First-principles data

Within DFT (r2SCAN), a pair of substitutional magnesium (replacing copper) and interstitial nitrogen atoms in cubic Cu (space group Fm-3m, cubic) (supercell with 108 lattice sites) (remark: not checked against measurements; only an order of magnitude, with no vibrational entropy) is found to have a log10 of the equilibrium pairing constant (the pairs' concentration over the product of the lone atoms', all per host atom, in dilute solution at 100 °C) of 6.1 and a log10 of the equilibrium pairing constant (the pairs' concentration over the product of the lone atoms', all per host atom, in dilute solution at 400 °C) of 3.7.